Calculated properties

Compound & Case & Theory & S − S(separated reactants) at 298 K and 1 bar [J/(mol K)] & Length of the extra platinum-aluminum bond connecting the two reaction partners [Å] & Mayer bond order of the extra platinum–aluminum bond connecting the two reactant fragments & Length of the extra platinum-hydrogen bond connecting the two reaction partners [Å] & Mayer bond order of the extra platinum–hydrogen bond connecting the two reactant fragments & Hirshfeld partial charge summed over the first reactant's atoms [e] \\
\hline
post-reaction complex for the gas-phase ligand metathesis PtH(CH$_3$)(CO)$_2$ + AlH$_3$ → PtH$_2$(CO)$_2$ + AlH$_2$(CH$_3$) & total electron spin 0 & ωB97X-D3(BJ) & -151.8 & 2.52 & 0.38 & 1.75 & 0.48 & 0.05 \\